DFT-PBEsol predicts that a single Cu adatom at a B step (with a triangular microfacet) of Re(0001) has an E(step foot) − E(terrace) of -0.474 eV. RPBE predicts that a lone Ti adatom on stepped Ag(111) at the B step (triangular microfacet) (remark: the adatom is metastable, as it's lower once it enters or rearranges the surface) has an E(step foot) − E(terrace) of -0.647 eV.